{"compound": "amorphous-phase InGaZnO₄", "system": "O atom (neighbours Ga at 1.85 Å (which has 4 O), Ga at 1.89 Å (4 O), In at 2.15 Å (6 O); 2.51 Å from the defect) at an O vacancy (charge +2; the missing O was bonded to 2 Ga and 1 Zn; nearest metals Zn at 1.6 Å, Ga at 2.3 Å, Ga at 2.3 Å, Ga at 2.6 Å and Ga at 3.2 Å), 1 eV broadening, energy scale calibrated to ZnO's measured peak", "method": "r2SCAN with a full core hole", "remark": "such values missed their lab check; a learned potential made the glass", "rising-edge energy at 0.25 Mb in the O K-edge absorption spectrum [eV]": 532.40, "O K-edge XAS centroid (528–548 eV) [eV]": 538.53, "photon energy of the 1st of 2 absorption maxima at the oxygen K edge [eV]": 534.3, "E_peak (O K-edge XAS, 2nd of 2 peaks) [eV]": 539.9}